First-principles data

formula; system; theory; remark; log10 of the rate constant in s⁻¹ from the adsorbed state at 400 °C; log10 of the rate constant in s⁻¹ from the adsorbed state at 550 °C; log10 of the rate constant in s⁻¹ from the adsorbed state at 700 °C
adsorbate-free InN(10-10); "reaction N2H4(g) → N2H3* + H* (dissociative adsorption; N2H3 goes to the In atom and H to the N atom) at two bonded surface atoms (bare In and bare N), 1.61 nm² cell"; transition-state theory on RPBE//r2SCAN+rVV10; r2SCAN+rVV10 missed its lab check on barriers; 9.2; 9.9; 10.5